We ran r²SCAN on Ti₃GeO (Cmcm, No. 63) and found that its line resistivity at 8 nm linewidth and 300 K (square cross-section, r2SCAN with any spin-orbit coupling correction) is 52.9 uOhm cm, its τ_Drude (300 K, r2SCAN, SOC-corrected where applicable) is 12.1 fs, its Ziman resistivity ρe-ph at T = 77 K (r²SCAN plus SOC correction, if any) is 4.34 uOhm cm, its plasma frequency (r2SCAN, with any SOC correction) is 2.92 eV, its temperature coefficient of the phonon-limited resistivity at 300 K (r2SCAN, with any spin-orbit correction) is 0.411 % per K and its resistivity along the most resistive direction divided by that along the least resistive (r²SCAN, any spin-orbit correction included) is 2.28.
When Sc₃GeN₂ (P6₃/mmc, No. 194) is calculated with r²SCAN, the line resistivity at 8 nm linewidth and 300 K (square cross-section, r2SCAN with any spin-orbit coupling correction) is 40.7 uOhm cm, the τ_Drude (300 K, r2SCAN, SOC-corrected where applicable) is 11.1 fs, the Ziman resistivity ρe-ph at T = 77 K (r²SCAN plus SOC correction, if any) is 6.84 uOhm cm, the plasma frequency (r2SCAN, with any SOC correction) is 3.64 eV, the temperature coefficient of the phonon-limited resistivity at 300 K is 0.356 % per K and the resistivity along the most resistive direction divided by that along the least resistive (r²SCAN, any spin-orbit correction included) is 9.51.
We ran r²SCAN on V₆Mo₅Al (Immm, No. 71) and found that its line resistivity at 8 nm linewidth and 300 K (square cross-section, r2SCAN with any spin-orbit coupling correction) is 35.1 uOhm cm, its Drude scattering time τ at 300 K is 11.3 fs, its Ziman resistivity ρe-ph at T = 77 K (r²SCAN plus SOC correction, if any) is 2.64 uOhm cm, its r2SCAN plasma frequency is 4.15 eV, its temperature coefficient of the phonon-limited resistivity at 300 K (r2SCAN, with any spin-orbit correction) is 0.388 % per K and its resistivity along the most resistive direction divided by that along the least resistive (r²SCAN, any spin-orbit correction included) is 1.26.
When Ti5Al2C3 (R-3m) is calculated with r²SCAN, the line resistivity at 8 nm linewidth and 300 K (square cross-section, r2SCAN with any spin-orbit coupling correction) is 20.0 uOhm cm, the τ_Drude (300 K, r2SCAN, SOC-corrected where applicable) is 26.3 fs, the Ziman resistivity ρe-ph at T = 77 K (r²SCAN plus SOC correction, if any) is 0.94 uOhm cm, the plasma frequency (r2SCAN, with any SOC correction) is 3.45 eV, the temperature coefficient of the phonon-limited resistivity at 300 K (r2SCAN, with any spin-orbit correction) is 0.452 % per K and the resistivity along the most resistive direction divided by that along the least resistive (r²SCAN, any spin-orbit correction included) is 7.09.
We ran r²SCAN on In3Se2 (R-3m) and found that its line resistivity at 8 nm linewidth and 300 K (square cross-section, r2SCAN with any spin-orbit coupling correction) is 71.4 uOhm cm, its τ_Drude (300 K, r2SCAN, SOC-corrected where applicable) is 8.8 fs, its Ziman resistivity ρe-ph at T = 77 K (r²SCAN plus SOC correction, if any) is 8.97 uOhm cm, its r2SCAN plasma frequency is 3.62 eV, its temperature coefficient of the phonon-limited resistivity at 300 K (r2SCAN, with any spin-orbit correction) is 0.343 % per K and its resistivity along the most resistive direction divided by that along the least resistive (r²SCAN, any spin-orbit correction included) is 1.08.
When Y₄As₃ (R3̄m, No. 166) is calculated with r²SCAN, the line resistivity at 8 nm linewidth and 300 K (square cross-section, r2SCAN with any spin-orbit coupling correction) is 70.3 uOhm cm, the τ_Drude (300 K, r2SCAN, SOC-corrected where applicable) is 19.5 fs, the Ziman resistivity ρe-ph at T = 77 K (r²SCAN plus SOC correction, if any) is 8.84 uOhm cm, the r2SCAN plasma frequency is 2.25 eV, the temperature coefficient of the phonon-limited resistivity at 300 K (r2SCAN, with any spin-orbit correction) is 0.354 % per K and the resistivity along the most resistive direction divided by that along the least resistive (r²SCAN, any spin-orbit correction included) is 5.92.
We ran r²SCAN on YO (yttrium monoxide) (R3̄m, No. 166) and found that its line resistivity at 8 nm linewidth and 300 K (square cross-section, r2SCAN with any spin-orbit coupling correction) is 59.9 uOhm cm, its Drude scattering time τ at 300 K is 27.5 fs, its Ziman resistivity ρe-ph at T = 77 K (r²SCAN plus SOC correction, if any) is 6.57 uOhm cm, its r2SCAN plasma frequency is 2.08 eV, its temperature coefficient of the phonon-limited resistivity at 300 K (r2SCAN, with any spin-orbit correction) is 0.372 % per K and its resistivity along the most resistive direction divided by that along the least resistive (r²SCAN, any spin-orbit correction included) is 12.33.
We ran r²SCAN on Zr₄C₃N (R3̄m, No. 166) and found that its line resistivity at 8 nm linewidth and 300 K (square cross-section, r2SCAN with any spin-orbit coupling correction) is 33.7 uOhm cm, its τ_Drude (300 K, r2SCAN, SOC-corrected where applicable) is 18.2 fs, its Ziman resistivity ρe-ph at T = 77 K (r²SCAN plus SOC correction, if any) is 0.81 uOhm cm, its plasma frequency (r2SCAN, with any SOC correction) is 4.37 eV, its temperature coefficient of the phonon-limited resistivity at 300 K (r2SCAN, with any spin-orbit correction) is 0.500 % per K and its resistivity along the most resistive direction divided by that along the least resistive (r²SCAN, any spin-orbit correction included) is 1.97.